Task: estimate the LAK with a full core hole on r2SCAN geometries result for an O atom (neighbours Ga at 1.86 Å (which has 5 O), Ga at 1.89 Å (3 O), In at 2.11 Å (5 O); 2.44 Å from the defect) at an O vacancy (charge 0; the missing O was bonded to 3 Ga; nearest metals Ga at 1.4 Å, Ga at 1.6 Å, Ga at 2.8 Å, Ga at 3.2 Å and Ga at 3.4 Å) in In-Ga-O in the amorphous phase (In:Ga at. ratio 1:5) (remark: such values missed their lab check; a learned potential made the glass).
Answer: shift of the onset of the O K-edge absorption (relative to the same atom without the defect) 0.21 eV and shift of the centroid of the O K-edge absorption (relative to the same atom without the defect) -0.22 eV

Q: What does r2SCAN+rVV10 give for an O vacancy near the interface of SiO2 on the polar faces of 4H-SiC (model 4) (5.1 Å into the amorphous SiO2 from interface 1, the Si face, (0001), of 4H-SiC against SiO2, total charge 0, reaction: Si-Si + a free H atom → Si• + H-Si, or a bridge of H) (remark: one path at one site in one model; may include a change elsewhere in the stack; not checked against measurements)?
A: The reverse barrier is 2.36 eV.

Task: estimate the r2SCAN result for a Ga atom (with a share of the trapped electrons; neighbours O at 1.90, 1.93 and 1.94 Å; nearest metal Ga at 2.63 Å; 1.68 Å from the defect) at an O vacancy (charge 0; the missing O was bonded to 3 Ga; nearest metals Ga at 1.6 Å, Ga at 1.7 Å, Ga at 2.3 Å, Ga at 3.2 Å and Ga at 3.3 Å) in Ga-Zn-O in the amorphous phase (Ga:Zn at. ratio 5:1) (remark: a learned potential made the glass; includes a lasting rearrangement of the glass).
Answer: gain of s electrons in the atom's sphere (relative to the same atom without the defect) 0.09

Task: estimate the r2SCAN result for a Zn atom (bonded to 4 O; 2.49 Å from the defect) at interstitial H (charge -1; as a hydroxyl; nearest metals Zn at 2.5 Å, Zn at 2.6 Å, Zn at 2.6 Å, Ga at 2.7 Å and In at 2.7 Å) in amorphous In-Ga-Zn oxide (In:Ga:Zn = 2:1:3) (remark: such values missed their lab check; a learned potential made the glass; it may ionize in a larger cell; metals trap two of the electrons, and in HSE06 such forms are almost never as stable as charge +1; the sign means little, as η is near 1).
Answer: quadrupole coupling C_Q of ⁶⁷Zn 15.7 MHz and field-gradient asymmetry η 0.99